Computed values

When orthorhombic ZnGeN2 is calculated with a search for surface states (r²SCAN) (remark: may differ on a face or cut of like energy), the theoretical surface electronic gap from a semilocal exchange-correlation functional is 2.07 eV.

When SiTe (R3m) is calculated with a search for surface states (r²SCAN+rVV10, from the crystal's gap and with no slab) (remark: with no slab calculated), the theoretical surface electronic gap from a semilocal exchange-correlation functional is 0.00 eV.

We ran a search for surface states (r²SCAN) on Ga4SnSb2Te (I-4) (remark: may differ on a face or cut of like energy; a narrow gap among heavy atoms, without spin-orbit coupling) and found that its theoretical surface electronic gap from a semilocal exchange-correlation functional is 0.26 eV.

When HgCd2TeSe2 (Cmc21) is calculated with a search for surface states (r²SCAN+rVV10) (remark: may differ on a face or cut of like energy; a narrow gap among heavy atoms, without spin-orbit coupling), the theoretical surface electronic gap from a semilocal exchange-correlation functional is 0.55 eV.